DFT results

Sc2AcRb3Te6 (#12); r²SCAN+rVV10; electrons per atom (filled shells, Rb 4p) 6.0; band centre from the valence band top (filled shells, Rb 4p) -11.25 eV; electrons per atom (filled shells, Sc 3d) 1.6; band centre from the valence band top (filled shells, Sc 3d) -1.70 eV; electrons per atom (filled shells, Ac 6d) 1.9; electrons per atom (filled shells, Ac 5f) 0.5
Fe6CN2 (#12); r²SCAN; bulk modulus 162 GPa